Calculations on Mg2HgZnS4 (Cm) (+3% (010) biaxial strain) with HSE06 yield a unit-cell parameter a of 13.62 Å, a b of 3.904 Å, a c-axis lattice parameter of 7.177 Å, a crystal density of 3.913 g/cm³, an average distance from each atom to its closest neighbor of 2.441 Å and a shortest center-to-vertex distance in the Zn coordination polyhedron of 2.392 Å.

Calculations on Mg3In2P4 (C2/c) (pressurized to 6 GPa) with PBEsol yield a volume of 20.1 Å3/atom.

With LC-ωPBE, we obtain for RbKNaP (P63mc) a calculated Eg^dir of 5.156 eV.

With r2SCAN+rVV10, we obtain for TlNbOBr4 (C2) (+1.6% (010) biaxial strain) a maximum first-shell Br–neighbour separation r_max of 2.568 Å and an ε⊥ (normal to the (010) plane) of -0.526 %.

With PBEsol+DMFT, we obtain for Ti2FeIr2CuGa2 (P-4m2) (-1.5% (001) biaxial strain) a maximum PM-phase persistent d-shell moment of 0.814 Bohr magnetons, a largest instantaneous d-shell moment m_inst of 1.860 Bohr magnetons and a quasi-particle mass in units of the bare band mass of 1.621.

With mBEEF, we obtain for SrTaSb2 (R-3m) a volume of 27.5 Å3/atom.

With PBEsol+D3(BJ), we obtain for C6H14N4O4Te2 (P-1) (remark: doubtful: it includes the strain energy of another functional's geometry) a heat of formation of -0.38 eV per atom.

With SevenNet-0 (machine-learned potential), we obtain for TaNb4TiC3 (Cm) an arithmetic mean of the Voigt and Reuss shear moduli of 65.43 GPa, a VRH-averaged elastic modulus E of 177.2 GPa, a ν (Hill average) of 0.354, an isotropic aggregate VP of 5.901 km s⁻¹, a transverse sound velocity vt of the polycrystalline aggregate of 2.804 km s⁻¹ and an elastic Debye temperature θD of 388.6 K.

With TASK, we obtain for t-zirconium oxide (under +2.25% shear between [100] and [001]) a me* of 0.86 mₑ.

With r2SCAN, we obtain for MnAu7 (I4/mmm) a N(E) within ~0.4 eV of EF of 0.329 states/eV per atom and a largest on-site spin moment of 4.511 Bohr magnetons.

With HSE06, we obtain for AgCu2SbTe4 (I-42m) (remark: doubtful) a calculated Eg^dir of 0.366 eV.

With vdW-DF-cx, we obtain for KLaSn2O6 (P4/mmm) (uniaxial strain ∥ [100]: -2.4%) a volume of 13.7 Å3/atom.